* Sr₃MgTa₂O₉ (P3̄m1, No. 164): DFT-r2SCAN bulk elastic modulus 155 GPa
* Sc₃S₂ (R3̄c, No. 167): DFT-r2SCAN bulk elastic modulus 92 GPa
* Ca₇Rh₂Au₂ (Imm2, No. 44): DFT-r2SCAN bulk elastic modulus 44 GPa
* MgZr₆Te₂ (P6̄2m, No. 189): DFT-r2SCAN bulk elastic modulus 104 GPa
* W₂O₂(PO₄)(P₂O₇) (P1̄, No. 2): r2SCAN+U bulk elastic modulus 36 GPa
* Sr2AuN (R-3m): DFT-r2SCAN bulk elastic modulus 48 GPa
* C13H13NO (P-1): r2SCAN+rVV10 bulk elastic modulus 13 GPa
* Ba2YMn3O8 (P4/mmm): r2SCAN+U bulk elastic modulus 143 GPa